monoclinic copper mercury oxide (CuHgO2) (space group C2/m), start: HSE06; G0W0 from HSE06; HSE06+G0W0 band gap: 2.99 eV; minimum spin-conserving direct band gap (HSE06+G0W0): 3.02 eV; exchange splitting of the conduction band minimum from G0W0 on top of HSE06: 0.00 eV; splitting between majority- and minority-spin valence band edges in HSE06-based G0W0: 0.00 eV